Crystal  Space group  Case  Method  Remark  Result
HgSbTeI  Cm  (0 1 0) slab, 8.5 Å thin film  PBEsol  -  surface energy 0.3 J/m²
MgZnS₂  I4̄2d  neutral missing S atom, 32 atoms per supercell, pure elements as reference  r2SCAN  -  formation energy 4.4 eV
Ca₂Cu₃Al  P6₃/mmc  -  PET-MAD-S 1.6 (machine-learned potential)  -  bulk modulus 58 GPa
ZrVSb  I4/mmm  (0 0 1) slab, 14.3 Å thin film  BLYP  -  calculated band gap 0.0 eV
NbMoSn₂S₈  Pmm2  Ga-for-Sn substitution (site 2 of 2), substitution level 1/4  HSE06  doubtful: it includes the strain energy of another functional's geometry  substitution energy 0.4 eV
CaTlTeI  R3m  free-standing 2D crystal, number of layers: 1  HISS  doubtful  electron affinity 3.5 eV
SrPd2Zn  C2/m  neutral Pd vacancy, 36-atom cell, from the pure elements  r2SCAN+SOC  doubtful: it includes the strain energy of another functional's geometry  formation energy 1.9 eV
Ba₂CaPd₃Bi₄  P4̄m2  neutral missing Bi atom (site 3 of 3), 30 atoms per supercell, pure elements as reference  r2SCAN+SOC  doubtful: it includes the strain energy of another functional's geometry  formation energy 2.0 eV
La₅InSe₄  I4/m  (1 1 0) slab, 13.7 Å thin film  r2SCAN  -  mean distance to the nearest neighbour 2.993 Å; distance between the film's outermost nuclei 12.69 Å; shortest distance between two atoms 2.880 Å
Sc5Cu5O13  P1  -  AK13  -  largest spin moment on one atom 0.548 μB
HfGe₂Si₃N₈  R3̄m  neutral native N interstitial, 28-site supercell  revTPSS  -  net spin moment of the cell 1 μB; largest spin moment on one atom 0.363 μB
Sc₄Rh₅In  P4/mmm  -  PBEsol  -  calculated band gap 0.0 eV
K₂HgTe₂  C2/m  -  PBEsol  -  lattice constant a 7.183 Å; lattice constant b 7.034 Å; lattice constant c 8.905 Å; density 4.187 g/cm³; mean distance to the nearest neighbour 2.968 Å; β of the conventional cell 109.7 °
TiGeO₄  Cm  neutral H in an interstitial position, 36 atoms per supercell, pure elements as reference  r2SCAN  -  formation energy 0.3 eV
HfTiMnRh  P4mm  neutral antisite Hf on the Ti sublattice, 32-site supercell  r2SCAN  -  density of states within about 0.4 eV of the Fermi level 0.330 states/eV per atom
germanium monoxide (GeO)  -  free-standing 2D crystal  MGGAC  -  electron affinity 3.0 eV